formula & theory & interfacial work of separation [J/m²] & shortest nearest-neighbor distance across the interface [Å] & contact potential [eV] \\
\hline
K(111) (Im-3m)/Ag(111) (Fm-3m) interface & r2SCAN+rVV10 & 0.957 & 3.11 & -2.22 \\